First-principles data

wz-GaN with Ge and compensating vacancies on 6.25% and 2.08% of the cation lattice sites, respectively, no applied stress, one quasirandom Ga₄₄Ge₃N₄₈ supercell, single-domain homogeneous reversal by way of the h-BN-type structure by PBEsol (remark: not checked against measurements) => energy barrier to polarisation reversal, ΔE_b 430.0 meV per formula unit, energy difference between the reversed and initial states at fixed dopant positions -0.1 meV per formula unit, P_sp (half the switching charge along c) 134.3 μC/cm2
wurtzite GaN with Sc on 16.7% of the cation sites, (0001) film at -1% biaxial strain, one quasi-random Ga40Sc8N48 cell, lowest unconstrained path found for polarization reversal in 48 formula units by HSE06 on r²SCAN+rVV10 geometries (remark: not checked against measurements) => energy barrier to polarisation reversal, ΔE_b 101.0 meV per formula unit
wurtzite Zn0.67Mg0.33O with Y on 4.17% of the cation sites and compensating vacancies on 2.08% of the cation sites, stress-free, one quasi-random Zn29Mg16Y2O48 cell, lowest unconstrained path found for polarization reversal in 48 formula units by r²SCAN+rVV10 (remark: not checked against measurements) => energy barrier to polarisation reversal, ΔE_b 25.3 meV per formula unit
polar orthorhombic (Pca21) HfO2, (111) film at -2% biaxial strain, uniform polarization reversal with the polar and spacer layers swapping roles by HSE06 on r²SCAN+rVV10 geometries (remark: not checked against measurements) => energy barrier to polarisation reversal, ΔE_b 54.7 meV per formula unit